* a Si dangling bond (backed by three Si) near the interface of HfO2/SiO2 on Si(001), 0.6 Å into the Si from interface 4, the lower (001) face of Si against SiO2, total charge 0, reaction: Si• + NH3 → Si-NH2 + H: HISS (remark: one path at one site in one model; the bonds that change differ from those named; the released atom ends up bonded, not free; the products have a lower arrangement; not checked against measurements) relative energy of the final state (zero: separated neutral dangling bond and NH3 gas molecule) 1.16 eV
* Si dangling bond (three Si back-bonds) near the interface of SiO2 on Si0.75Ge0.25(001) coherently strained to Si, 0.8 Å into the Si0.75Ge0.25 from interface 2, total charge 0, reaction: Si• + NH3 → Si-NH2 + H: r2SCAN (remark: one path at one site in one model; the bonds that change differ from those named; the released atom ends up bonded, not free; the products have a lower arrangement; not checked against measurements) relative energy of the final state (zero: separated neutral dangling bond and NH3 gas molecule) 0.40 eV
* Si•(O₂Si) dangling bond near the Si(111)/SiO2 boundary, 1.4 Å into the amorphous SiO2 from interface 1, total charge 0, reaction: Si• + NH3 → Si-NH2 + H: HSE06 (remark: one path at one site in one model; the released atom ends up bonded, not free; an end point may not be fully relaxed; the path dips below its end; not checked against measurements) relative energy of the final state (zero: separated neutral dangling bond and NH3 gas molecule) -0.58 eV
* Si(001)/Si4O5N2 interface, Si dangling bond (backed by three Si, a model of the Pb1 centre) near the interface, 1.0 Å into the Si from interface 2, total charge 0, reaction: Si• + NH3 → Si-NH2 + H: RPBE (remark: one path at one site in one model; the bonds that change differ from those named; the released atom ends up bonded, not free; not checked against measurements) relative energy of the final state (zero: separated neutral dangling bond and NH3 gas molecule) 1.33 eV
* near-interface dangling-bond defect on a Si atom bonded to three C atoms, in SiO2 on the polar (0001)/(000-1) surfaces of 4H-SiC, 0.8 Å into the 4H-SiC from interface 1, the Si face, (0001), of 4H-SiC against SiO2, total charge 0, reaction: Si• + NH3 → Si-NH2 + H: LC-ωPBE (remark: one path at one site in one model; an end point may not be fully relaxed; not checked against measurements) relative energy of the final state (zero: separated neutral dangling bond and NH3 gas molecule) 2.15 eV